zinc-blende GaP in F-43m, interstitial Hf, in the lowest form on its migration path by PBEsol (remark: not checked against measurements) -> elastic dipole P at charge +4, Fermi level at the valence band maximum, with Pij = P δij (positive for expansion of the host) 18.3 eV
zinc-blende GaAs in F-43m, Cr on Ga's site, in its lowest form at each charge by HSE06 -> elastic dipole P at charge +1, Fermi level at the valence band maximum, with Pij = P δij (positive for expansion of the host) 0.7 eV